Simulation summary

the gas-phase dissociative ionization e⁻ + NbOCl2 → NbOCl + Cl⁺ + 2 e⁻ by CCSD(T)//ωB97X-D3(BJ) (remark: not checked against measurements; some of this molecule's thresholds have a large triples correction) -> 0 K thermochemical threshold energy 17.81 eV
hafnium nitride in Fm-3m, vacancy-assisted Na migration, substitutional on the Hf site, paired with V_Hf by optB86b-vdW on r2SCAN geometries (remark: not checked against measurements) -> binding energy of the solute–vacancy pair (positive values mean binding) 0.01 eV
reaction Mo((CH3)3CN)(N(CH3)2)2* → Mo((CH3)3CN)(N(CH3)2)* + N(CH3)2* on Mo(111) by r2SCAN+rVV10//rev-vdW-DF2 (remark: this method puts whole depositions too far uphill) -> reaction energy at infinite separation of the adsorbed species -0.89 eV
free-standing (011) slab of polar orthorhombic (Pca21) ZrO2 with 4 cation layers, P_s along c, 1 × (F⁻ adsorbed on the + face, F replacing O on the − face) per cell of area 38 Å² by r2SCAN on r2SCAN+rVV10 geometries (remark: not checked against measurements; rough, as the bare film leaves this phase) -> reaction energy ΔE_r of the bare film with HF, releasing H2O, per pair of charges placed on the faces (negative if exothermic) -1.774 eV
the gas-phase reaction Ti(OMe)4 + H2O → Ti(OH)(OMe)3 + MeOH by CCSD(T)//PBE0-D3(BJ) (remark: not checked against measurements; the saddle lies below the separated products; the barrier from the reactants' complex may be much higher) -> Δ‡H (one step, 298 K, from separated reactants) 5.7 kJ mol⁻¹
gas-phase reaction SiCl(CH3)3 + cyclo[OSiH2OSiH2] → Si(CH3)3(OSiH2OSiH2Cl), second reactant: a molecular model of a siloxane ring of two Si; surface modeled: silica by r2SCAN-D4//ωB97X-D3(BJ) (remark: not checked against measurements) -> enthalpy of activation at 298 K (singlet pathway, from separated reactants) 67.4 kJ mol⁻¹
the gas-phase ion-pair formation e⁻ + LaMeCl2 → LaCl2⁺ + CH3⁻ + e⁻ by r2SCAN-D4//ωB97X-D3(BJ) (remark: not checked against measurements) -> 0 K thermochemical threshold energy 8.63 eV
amorphous In-Ga-Zn oxide (In:Ga:Zn = 2:2:1), O atom (bonded to 2 In and 1 Ga; to 3 In and 1 Ga without the defect; 2.90 Å from the defect) at interstitial H (charge -1; as a hydroxyl; nearest metals Ga at 2.4 Å, Zn at 2.4 Å, Ga at 2.6 Å, In at 2.8 Å and Zn at 2.9 Å) by r2SCAN (remark: not checked against measurements; a learned potential made the glass; it may ionize in a larger cell; metals trap two of the electrons, and in HSE06 such forms are almost never as stable as charge +1; without the cell's charged background, about 0.2 eV higher per unit of positive charge; with the core hole its sign may differ) -> O 1s binding energy shift in the initial-state approximation, relative to the O mean in the pristine film -0.71 eV, ΔE_B(O 1s, initial state) with respect to the same site in the defect-free cell -0.72 eV
gaseous ZnMePh, name: methyl(phenyl)zinc by ωB97X-D3(BJ) -> Zn Hirshfeld charge 0.49 e, q_Hirshfeld(CH₃) -0.23 e, Hirshfeld charge on the phenyl ligand -0.26 e
amorphous In-Ga-Zn oxide (In:Ga:Zn = 5:1:3), O atom (bonded to 3 In and 1 Zn; 3.55 Å from the defect) at interstitial H (charge -1; as a hydroxyl; nearest metals Zn at 2.6 Å, In at 2.8 Å, In at 2.9 Å, In at 3.1 Å and In at 3.1 Å) by HSE06 on r2SCAN geometries (remark: such values missed their lab check; a learned potential made the glass; metals trap two of the electrons, and in HSE06 such forms are almost never as stable as charge +1; includes a lasting rearrangement of the glass; the sign means little, as η is near 1) -> C_Q(¹⁷O) 2.72 MHz
gas-phase reaction SiH(OMe)3 → SiH(OMe)2 + OMe by a collision-limit estimate on CCSD(T)//PBE0-D3(BJ) (remark: not checked against measurements) -> log10(k∞,max/s⁻¹) at 200 °C -37.5, log10(k∞,max/s⁻¹) at 300 °C -27.6, log10(k∞,max/s⁻¹) at 400 °C -20.6
the gas-phase dissociative electron attachment e⁻ + AlH(OH)2 → Al(OH)2⁻ + H by PBE0-D3(BJ)//ωB97X-D3(BJ) (remark: not checked against measurements) -> 0 K thermochemical threshold energy 2.12 eV
interstitial O2 molecule in amorphous In-Ga-Zn oxide (In:Ga:Zn = 4:1:1), charge -1, as a superoxide ion, with O bonded to Zn at 2.09 Å, In at 2.35 Å, and O bonded to Ga at 1.96 Å, In at 2.46 Å by r2SCAN (remark: a learned potential made the glass) -> length of the O-O bond 1.337 angstrom, highest local vibrational mode frequency of the defect (harmonic, frozen host) 1091 cm⁻¹, average net Bader charge on that O -0.43 e
2H-molybdenum disulfide in P63/mmc, N–N complex (N_S–N_S), 2H polytype, at the measured lattice, charge 0, atom: Mo with 2 N at 2.03 Å and 4 S at 2.38 Å, 2.0 Å from the defect by HSE06 ΔSCF on r2SCAN geometries (remark: such values missed their lab check, which had only other elements) -> Mo 3d core-level shift relative to the perfect crystal 0.16 eV
clean Si(100)-p(2×2) surface with asymmetric dimers, O atom (bonded to S, and to Si of the surface; one of 2 alike) of intact adsorbed SO2, surface coverage 0.85 nm⁻² by r2SCAN+rVV10 -> d(O–S) 1.65 angstrom, bond length between adsorbate O and surface Si 1.71 angstrom, z coordinate relative to the highest non-hydrogen atom of the slab without adsorbate 1.3 angstrom
Ge in Fd-3m, slip by 1/2[1-10] on (111), in the shuffle set, with 10×10²⁰ free holes per cm³ by r2SCAN (remark: not checked against measurements) -> γ_us (normal and lateral relaxation) 1449 mJ/m², u_max/u_slip on the γ-line, relaxed both normal to the plane and sideways 0.5
MoSi2 in I4/mmm, cleavage on the (100) plane, C11b structure, cut between atomic planes 1.60 Å apart, with Mo and Si outermost on both sides by r2SCAN+rVV10 on r2SCAN geometries (remark: not checked against measurements) -> Griffith work of fracture after relaxation in a 1×1 in-plane cell (both fracture surfaces together) 6.21 J m⁻², rigid W_sep (both faces together, unrelaxed) 6.50 J m⁻², maximum traction under rigid separation (estimated at the r2SCAN peak-traction opening) 43.8 GPa
CCHCHC(C)O* → CCHCHCC* + O* on Rh(211) by optB88-vdW//rev-vdW-DF2 (remark: the same calculation in rev-vdW-DF2 missed its lab check) -> activation barrier relative to the adsorbed reactant 1.41 eV
zirconium in P63/mmc, N–vacancy complex, vacancies in thermal equilibrium, N2 partial pressure of 1 bar, neglecting compound formation by PBEsol on rescaled r2SCAN geometries (remark: not checked against measurements; a site further from the vacancy may bind it more; beyond the dilute limit, so only a formal value) -> log10 of the nitrogen solubility (atoms per host atom) at 100 °C 14.3, log10 of the nitrogen solubility (atoms per host atom) at 400 °C 6.4, log10 of the nitrogen solubility (atoms per host atom) at 800 °C 2.8
a free-standing (100) film of 3 cation layers cut from body-centred tetragonal (P42/mnm) AlN, indexed on a 5.3 × 5.3 × 3.1 Å cell, bare by HSE06 on r2SCAN+rVV10 geometries (remark: not checked against measurements; the k-mesh can miss a band edge) -> E_vac − E_VBM averaged over both surfaces 6.24 eV, mean electron affinity of the two faces 1.92 eV, calculated bandgap (counting any surface states) 4.3 eV
amorphous Si3N4 surface with 4.3 NH2 nm⁻² and 4.3 NH nm⁻², reaction N-H* + SiMe3Cl → N-SiMe3* + HCl (SiMe3Cl = chlorotrimethylsilane), supercell area of 1.16 nm² by ωB97M-V//r2SCAN+rVV10 (remark: not checked against measurements; its edge-sharing tetrahedra may be unusually reactive; one patch of a glass that a learned potential made; the slab has a lower form) -> reaction energy from the separated reactants to the separated products 0.04 eV
shorted MIM capacitor with a wurtzite Al0.67Sc0.33N(0001) dielectric and Nb(110) electrodes, 8 cation monolayers, alloy ordered with zigzag chains of the minor cation, misfit taken up by straining the bcc Nb, atomically abrupt interfaces, no domain walls by r2SCAN+rVV10 (remark: not checked against measurements) -> average out-of-plane polar off-centering of cations relative to anions in the bulk 0.50 angstrom
the reaction CCHCHCHC* + O* → CCHCHCC* + OH* on Ir(211) by harmonic transition-state theory on r2SCAN+rVV10//rev-vdW-DF2 (remark: the same calculation in rev-vdW-DF2 missed its lab check on barriers) -> log10(k_f/s⁻¹) at 200 °C, per site at unit coverages -6.6, log10(k_f/s⁻¹) at 300 °C, per site at unit coverages -2.9, log10(k_f/s⁻¹) at 400 °C, per site at unit coverages -0.4, log10 of the reverse rate coefficient in s⁻¹ per surface site at 300 °C, for unit coverages of the reacting species -2.0
amorphous InGaZnO4 (cooled at 270 K/ps), O atom (bonded to 2 In and 2 Ga; 3.14 Å from the defect) at interstitial H (charge -1; as a hydroxyl; nearest metals In at 2.6 Å, In at 2.7 Å, Ga at 2.8 Å, In at 2.8 Å and In at 3.0 Å) by r2SCAN (remark: such values missed their lab check; a learned potential made the glass; metals trap two of the electrons, and in HSE06 such forms are almost never as stable as charge +1; includes a lasting rearrangement of the glass) -> C_Q(¹⁷O) 2.07 MHz, electric-field-gradient (EFG) asymmetry η 0.40
the gas-phase dissociation Ru(C2Me2)(CO)4⁻ (in loosely held pieces) → Ru(CO)4⁻ + MeC≡CMe, C2Me2: 2-butyne by ωB97M-V//ωB97X-D3(BJ) (remark: not checked against measurements) -> fragmentation energy at 0 K 0.10 eV
Ta at the (10-11)[1-210] symmetric tilt grain boundary in hcp Ru, substituting for Ru, 1.52 solute atoms per nm² by r2SCAN + Landauer transport (remark: this method missed its lab check on pure metals' clean boundaries; may not be converged) -> increase in resistance-area product over the clean boundary 0.074 fΩ m², resistance-area product 0.358 fΩ m², R̄ 36.8 %, Landauer G/A 1.027 ×10¹⁵ S/m²
alpha-quartz silica, vacancy–B complex (V_O–B_Si), μ_tot(q = +1) = 0 μB, μ_tot(q = 0) = 1 μB, q = 0 in a metastable atomic configuration by HISS + one-dimensional multiphonon theory with HSE06 coupling (remark: one vibration describes it poorly; from an extrapolated curve; near or past the s-wave limit, so it only shows fast capture; such values missed their lab check badly, and real capture can be far faster) -> direct non-radiative multiphonon capture cross-section for electrons at 300 K, defect initially in charge state +1 1.3e-14 cm²
the gas-phase dissociation AuBr3⁺ (rearranged) → AuBr2⁺ (rearranged) + Br by ωB97M-V//ωB97X-D3(BJ) (remark: not checked against measurements; a ground state's spin is unsure) -> fragmentation energy at 0 K 1.80 eV
the gas-phase ion-pair formation e⁻ + AlCpH2 → AlCpH⁺ + H⁻ + e⁻ by ωB97M-V//ωB97X-D3(BJ) (remark: not checked against measurements) -> 0 K thermochemical threshold energy 7.87 eV
SiHOC(CH3)(CHC(CH3)(O)) on the Si-terminated NiSi2(111) surface by rev-vdW-DF2 (remark: this method missed its lab check) -> formation energy w.r.t. CH4(g) + H2O(g) + SiH4(g) + H2(g) 3.20 eV
amorphous In-Ga-Zn oxide (In:Ga:Zn = 2:1:1), In atom (bonded to 6 O; 3.57 Å from the defect) at interstitial H (charge -1; as H on metal; nearest metals Zn at 1.7 Å, Zn at 1.7 Å, In at 2.5 Å, Ga at 3.0 Å and Zn at 3.2 Å) by r2SCAN (remark: such values missed their lab check, which had only other elements; a learned potential made the glass; usually not the lowest form at this charge) -> ¹¹⁵In NQCC (C_Q) 128 MHz, electric-field-gradient (EFG) asymmetry η 0.89
H2S on an initially clean (110) surface of In0.5Ga0.5As, intact molecule, surface coverage 0.69 nm^-2 by RPBE-D3//r2SCAN+rVV10 (remark: the same calculation in r2SCAN+rVV10 missed its lab check; the alloy is an ordered stand-in) -> energy of adsorption, negative when adsorption is favorable -0.68 eV